Task: estimate the r2SCAN+rVV10 result for CaGeSe2 (P21/m).
Answer: distance to the next valence band 0.31 eV